{"compound": "In(NCO)2⁻(g) → In(NCO)(g) + NCO⁻(g)", "method": "ωB97M-V//ωB97X-D3(BJ)", "remark": "not checked against measurements", "dissociation energy at 0 K [eV]": 1.76}